A surface O atom (bonded to Ru, and to Ti of the adsorbate; 0.9 Å above the adsorbate-free surface's top heavy atom) beside reacted TiI4 (split into ITi (on O and Ru) and 3 × I (on Ru)) on Ru(0001), with a quarter layer of O in hcp hollows (2×2) (coverage 0.99 per nm²) was studied in r2SCAN on r2SCAN+rVV10 geometries (remark: other products may be lower), where its Bader charge of O (ground state) equals -0.97 e and its Bader charge of O (with the core hole, counting its charge) equals -0.67 e.
Within r2SCAN on r2SCAN+rVV10 geometries, an O atom (in C5H7O2; bonded to C, and to Hf of the surface; one of 2 alike) of reacted acetylacetone (enol) (split into C5H7O2 (on Hf) and H (on O)) on bare monoclinic HfO2(-111) (coverage 0.76 per nm²) (remark: other products may be lower) is found to have a Bader charge of O (ground state) of -1.25 e, a Bader charge of O (with the core hole, counting its charge) of -0.74 e, an adsorbate's gain of Bader electrons with the core hole (which overstates the charge transfer) of 0.20 and a range of the initial-state O 1s shifts over the like atoms (highest less lowest) of 0.12 eV.
Within r2SCAN on r2SCAN+rVV10 geometries, a surface O atom (bonded to 2 Si; 2.8 Å below the surface's top heavy atom; one of 8 alike) of α-cristobalite SiO2(101) with 4.9 Si-CH3 per nm² is found to have a Bader charge of O (ground state) of -1.62 e and a Bader charge of O (with the core hole, counting its charge) of -0.91 e.
O_i migration in Co [No. 225] (FM, at the highest saddle point for 3D diffusion, O coordinated by 4 Co) was studied in RPBE, where its Bader charge of O equals -1.00 e, its Bader volume of O equals 8.1 Å³, its magnetic moment of O equals 0.19 μB and its change in total magnetic moment from the perfect crystal equals -0.2 μB.
A surface O atom (bonded to 2 Al, and to Al of the adsorbate; accepting an H bond from O; level with the adsorbate-free surface's top heavy atom) beside the adsorbed product of the step O-AlMe2* + O3 → O-AlMe(OOOMe)* (earlier: AlMe3 monomer binds at O-H and loses Me as CH4) on (0001)-oriented α-Al2O3 with its surface hydroxylated to 15.3 bridging OH per nm² (coverage 0.73 × 10¹⁴ cm⁻²) was studied in r2SCAN on r2SCAN+rVV10 geometries (remark: the product may have lower forms), where its Bader charge of O (ground state) equals -1.64 e and its Bader charge of O (with the core hole, counting its charge) equals -0.92 e.
V_Ge in rutile GeO2 [No. 136] (charge -4, atom: O with 2 Ge at 1.75 to 1.76 Å, 2.0 Å from the defect) was studied in r2SCAN, where its Bader charge of O (ground state) equals -1.27 e and its change in the Bader charge of O (from the perfect crystal) equals 0.02 e.
A surface O atom (bonded to H and Si, and to Al of the adsorbate; donating an H bond to O; level with the adsorbate-free surface's top heavy atom) beside intact adsorbed AlMe2Cl on silicon (100) surface (2×1) whose dimers each carry one hydrogen atom and one OH group, with all the groups on the same side of the row (coverage 0.85 × 10¹⁴ cm⁻²) was studied in r2SCAN on r2SCAN+rVV10 geometries, where its Bader charge of O (ground state) equals -1.58 e and its Bader charge of O (with the core hole, counting its charge) equals -0.97 e.
Within r2SCAN on r2SCAN+rVV10 geometries, a surface O atom (bonded to Ir, and to Si of the adsorbate; 0.8 Å above the adsorbate-free surface's top heavy atom) beside intact adsorbed SiF2 on p(2×2)-O/Ir(111) (0.25 ML, fcc hollow) (coverage 0.98 × 10¹⁴ cm⁻²) (remark: a bond of the surface opens) is found to have a Bader charge of O (ground state) of -1.24 e and a Bader charge of O (with the core hole, counting its charge) of -0.82 e.
The (F_O + Al_Sn) complex in tetragonal rutile SnO2 (q = 0) was studied in r2SCAN, where its Bader charge of O (mean over 4 atoms 2.1 Å from the defect's centre) equals -1.37 e, its Bader charge of O (one atom 3.0 Å from the defect's centre) equals -1.39 e, its Bader charge of Sn (mean over 2 atoms 3.0 Å from the defect's centre) equals 2.58 e, its Bader charge of Sn (mean over 2 atoms 3.2 Å from the defect's centre) equals 2.56 e, its Bader charge of O (mean over 4 atoms 3.6 Å from the defect's centre) equals -1.28 e and its Bader charge of O (one atom 3.7 Å from the defect's centre) equals -1.27 e.
An O atom (bonded to H and C, and to Zr of the surface; donating an H bond to O) of intact adsorbed acetylacetone (enol) on clean (-111) face of ZrO2 in the monoclinic phase (coverage 0.75 × 10¹⁴ cm⁻²) was studied in r2SCAN on r2SCAN+rVV10 geometries (remark: at best metastable, as a reacted form is lower), where its Bader charge of O (ground state) equals -1.22 e, its Bader charge of O (with the core hole, counting its charge) equals -0.79 e and its adsorbate's gain of Bader electrons with the core hole (which overstates the charge transfer) equals 0.25.
Within r2SCAN, an O atom (bonded to 1 Al at 1.83 Å and 2 W at 2.02 to 2.08 Å; 1.5 Å into the amorphous Al2O3 from the electrode's outer plane) in a stack of W(110)/amorphous Al2O3/W(110) stack (remark: one small model of the interface; the stack has a lower, rebuilt form) is found to have a Bader charge of O (ground state) of -1.41 e and a gain of electrons on the atom with a core hole (in the bands within about 1 eV of the Fermi level) of -0.03.
Within r2SCAN, Mg_Ti in rutile (TiO2) (q = -2) is found to have a Bader charge of O (mean over 6 atoms 2.0 Å from the defect's centre) of -1.18 e, a Bader charge of Ti (mean over 2 atoms 2.9 Å from the defect's centre) of 2.33 e, a Bader charge of O (mean over 4 atoms 3.5 Å from the defect's centre) of -1.18 e and a Bader charge of Ti (mean over 3 atoms 3.5 Å from the defect's centre) of 2.33 e.